Task: estimate the DFT (r2SCAN) result for NaTiO(BO3) in Pnma.
Answer: average volume per atom 10.8 Å³/atom

Task: estimate the BEEF-vdW result for rhombohedral V3W3Si2 in R32, #155 (compare: mixture).
Answer: formation energy calculated with the BEEF-vdW functional -0.356 eV atom⁻¹, standard deviation σ_BEEF of the formation energy E_f 0.119 eV atom⁻¹, spread in the energy relative to the mixture of competing phases 22 meV atom⁻¹ and ensemble probability of stability against decomposition into its competing phases 34 %

Q: What does DFT (r2SCAN) give for monoclinic Ba3MoO6 in P21/c, #14?
A: The G-modulus is 30 GPa and the E-modulus is 83 GPa.

Task: estimate the RPBE result for the cubic Ca4Ir6O19(110) surface in I23, #197.
Answer: RPBE adsorption energy of Cl -0.47 eV